First-principles data

The (110) surface of CuTe (space group Fm-3m) (7.6 Å film) was studied in PBE (remark: doubtful: it includes the strain energy of another functional's geometry), where its specific surface energy equals 0.46 J/m2. The (11-20) surface of SnSi4C3Ge2 (space group R3m) (7.0 Å film) was studied in r²SCAN+SOC (remark: doubtful: it includes the strain energy of another functional's geometry), where its specific surface energy equals 1.00 J/m2. In the lab, the (001) surface of NaCl (Fm-3m) shows a surface energy of 0.3 J/m² ((001) face, extrapolated to 0 K, cleavage or contact angle). a NaCl(001) slab (14.0 Å thick layer) was studied in vdW-DF-cx, where its specific surface energy equals 0.30 J/m2. The (11-20) surface of HgSbTe2 (space group P-6m2) (7.7 Å film) was studied in MACE-MPA-0 (machine-learned potential), where its specific surface energy equals 0.04 J/m2.